With r²SCAN+rVV10, we obtain for monoclinic FeGeS$_2$ in P2$_1$/m, No. 11 a V/N of 19.8 Å³/atom. Calculations on FeCuAsI in C2/m with r²SCAN+rVV10 yield a density ρ of 6.07 g/cm^3, a decomposition energy ΔE$_d$ (compound minus competing phases) of 195 meV per atom, a cohesive energy of 3.39 eV atom⁻¹ and a DOS at the Fermi level of 0.28 per eV per atom. Calculations on tetragonal LiCuTe in P4/nmm, No. 129 with r²SCAN+rVV10 yield an E$_f$ of -0.51 eV atom⁻¹. Calculations on PtB in P63/mmc with r²SCAN yield a density ρ of 15.54 g/cm^3, a decomposition energy ΔE$_d$ (compound minus competing phases) of 280 meV per atom, a cohesive energy of 5.87 eV atom⁻¹ and a DOS at the Fermi level of 0.43 per eV per atom. In experiments on PtB (P63/mmc), the density is 17.25 g/cm³ (hexagonal, theoretical density). With r²SCAN, we obtain for orthorhombic Pt$_2$Al$_3$Si in Cmc2$_1$, No. 36 a density ρ of 8.52 g/cm^3, a decomposition energy ΔE$_d$ (compound minus competing phases) of 116 meV per atom, a cohesive energy of 5.25 eV atom⁻¹ and a DOS at the Fermi level of 0.37 per eV per atom. Calculations on the (112) surface of TmFePd6 in P4/mmm with r²SCAN yield a surface energy per unit area of 1.57 J/m². With r²SCAN, we obtain for orthorhombic Cu$_2$ZnGa in Pmn2$_1$, No. 31 (no spin) a density ρ of 8.51 g/cm^3, a cohesive energy of 3.12 eV atom⁻¹ and a DOS at the Fermi level of 0.228 per eV per atom. With r²SCAN, we obtain for monoclinic lanthanum oxyorthosilicate in C2/c, No. 15 (no spin) an E$_f$ of -3.58 eV atom⁻¹. With r²SCAN, we obtain for monoclinic Nd$_2$ZrVO$_6$ (10$\bar{1}$) in P2$_1$/c, No. 14 a surface energy per unit area of 1.48 J/m². With r²SCAN+rVV10, we obtain for tetragonal MgGaAlSnAs$_4$ in I$\bar{4}$, No. 82 a computed energy gap of 1.26 eV. Calculations on cubic CoCuGa$_2$ (211) in Fm$\bar{3}$m, No. 225 with r²SCAN yield a surface energy per unit area of 1.19 J/m². With r²SCAN+rVV10, we obtain for Ta2WO7 in P21/c a density ρ of 9.39 g/cm^3, a decomposition energy ΔE$_d$ (compound minus competing phases) of 10 meV per atom, a cohesive energy of 7.33 eV atom⁻¹ and a DOS at the Fermi level of 0.06 per eV per atom.